DFT results

crystal, system, functional, remark, result
vacuum-separated HfO2 (011) slab containing 6 cation planes and constructed from the non-centrosymmetric orthorhombic structure (space group Pca2_1), "spontaneous polarization along c, positive termination gains 1 F⁻ and negative termination has 1 O swapped for F, both per 37 Å²", HSE06 on r²SCAN+rVV10 geometries, not checked against measurements, "surface energy (mean of both faces, relative to the crystal and free HF and H2O at 0 K) 0.91 J/m2; energy with respect to the bulk monoclinic (P21/c) phase and isolated HF and H2O molecules at 0 K 424.1 meV per cation; E(parent bulk) − E(monoclinic P21/c bulk) 72.4 meV per cation; energy change relative to the clean slab per surface charge pair added, with HF uptake and H2O release (negative if favourable) -4.102 eV; ΔE_vac (P+ surface minus P− surface) 2.10 eV; Δ(E_vac − E_VBM) relative to the bare film (bulk VBM, mean of the two faces) 1.08 eV"
M-phase (P21/c) ZrO2 (-111) film with 2 layers of metal ions and vacuum on both sides, "after in-plane lattice relaxation, areas referred to the as-cut slab, bare surfaces", HSE06 on r²SCAN+rVV10 geometries, not checked against measurements, surface energy (mean of both faces) 0.94 J/m2; energy difference E − E_m (m: bulk monoclinic P21/c phase) 647.2 meV per cation; magnitude of the vacuum-level offset between the two faces 0.00 eV